LiSiON (Pca21); r2SCAN; one-dimensional rms displacement of Li atoms at 298 K: 0.105 Å; one-dimensional rms displacement of Si atoms at 298 K: 0.057 Å; one-dimensional rms displacement of O atoms at 298 K: 0.078 Å; one-dimensional rms displacement of N atoms at 298 K: 0.064 Å
Ba$_{2}$NF (No. 166), electrons in the conduction band; HSE06+SOC; S (300 K, doping 1e+18 cm⁻³): -524 μV/K; S (300 K, doping 1e+19 cm⁻³): -327 μV/K; S (300 K, doping 1e+20 cm⁻³): -146 μV/K; S (300 K, doping 1e+21 cm⁻³): -39 μV/K
sodium uranium fluoride (Na2UF8) (#139), electrons as charge carriers; r²SCAN+SOC (remark: The electrons are so heavy that they may hop rather than move in bands, which the calculation assumes); maximum PF/τ at 300 K: 1.8 ×10¹⁰ W/(m K² s); maximum PF/τ at 600 K: 1.1 ×10¹⁰ W/(m K² s); maximum PF/τ at 900 K: 0.80 ×10¹⁰ W/(m K² s)
ordered GeTe$_{0.25}$Se$_{0.75}$ (No. 160); r²SCAN+rVV10; average on-site harmonic force constant for germanium: 70 N/m; average on-site harmonic force constant for tellurium: 88 N/m; average on-site harmonic force constant for selenium: 74 N/m
calcium tin vanadium oxide (CaSnV$_{2}$O$_{8}$) (No. 12), 600 K; r2SCAN; κ$_{lat}$ (a axis): 2.1 W m-1 K-1; LTC along the b-axis: 3.3 W m-1 K-1; κ$_{lat}$ (c axis): 2.2 W m-1 K-1
KCuO (I4/mmm); r2SCAN; largest linear electro-optic coefficient: 0.00 pm/V; largest EO figure of merit n³r: 0.00 pm/V; max. EO figure of merit n³r/ε$_{r}$ (ε$_{r}$ parallel to the field): 0.00 pm/V
lanthanum bismuth oxide (La$_{3}$BiO$_{7}$) (No. 63); r2SCAN; lanthanum phonon band centre: 133 1/cm; bismuth phonon band centre: 159 1/cm; oxygen phonon band centre: 356 1/cm
ordered Mg$_{0.25}$Cd$_{0.75}$Te (No. 121); r²SCAN+rVV10; percentage change in lattice constant a for a volume change of 1%: 0.34; percentage change in lattice constant c for a volume change of 1%: 0.33
ZnRuSbO6 (P42nm), at 300 K; r2SCAN; cubic anharmonic force as a percentage of the harmonic force at classical thermal displacements: 14; four-phonon share of heat-carrying phonon scattering in per cent: 6; percentage of lattice thermal conductivity from wave-like tunnelling: 3
Na$_{2}$Cu$_{3}$Ge$_{4}$O$_{12}$ (No. 2); r²SCAN and HSE06; frequency of the strongest IR mode: 739 1/cm; I$_{IR}$ of the strongest band: 2279 km/mol; total integrated IR intensity: 11108 km/mol; highest longitudinal-optic (LO) polar mode frequency: 916 1/cm
brownmillerite Sr2In2O5 (Ima2), at 300 K; r2SCAN; κ$_{lat}$ (a axis): 2.4 W m-1 K-1; LTC along the b-axis: 2.5 W m-1 K-1; κ$_{lat}$ (c axis): 2.6 W m-1 K-1
marcasite-type OsAs$_{2}$, 600 K; r2SCAN; phonon thermal conductivity (κ$_{ph}$): 14 W m-1 K-1; isotopically pure κ$_{ph}$: 14 W m-1 K-1; lattice thermal conductivity κ$_{L}$ for 100 nm grains: 9.4 W m-1 K-1; lattice component of thermal diffusivity: 5.9 mm²/s; constant-volume heat capacity: 2.38 MJ/(m³ K); heat-capacity-weighted phonon–phonon linewidth in per cent of frequency: 0.76